According to RPBE//rev-vdW-DF2, W(C6H6)2(g) + 6 H2(g) → W(s) + 6 C2H4(g) (remark: this method missed its lab check, putting depositions too far uphill) has an electronic reaction energy of -2.32 eV, a reaction free energy with each gas at 1 bar (200 °C) of -2.01 eV, a reaction free energy with each gas at 1 bar (300 °C) of -2.12 eV and a reaction free energy with each gas at 1 bar (400 °C) of -2.20 eV.